When In6AlAs4Sb3 (Imm2) (+1% biaxial strain in the (001) plane) is calculated with LDA, the average volume per atom is 29.6 Å3/atom.